Computed values

YSi (yttrium monosilicide) in Pnma was studied in DFT-r2SCAN, where its wavelength (dip in reflectance) equals 610 nm and its reflectance (dip in reflectance) equals 41 %.

Within DFT-r2SCAN, Cu4PtPd5 in P4/mmm is found to have a resistivity times mean free path along worst axis of 15.5 ×10⁻¹⁶ Ω m².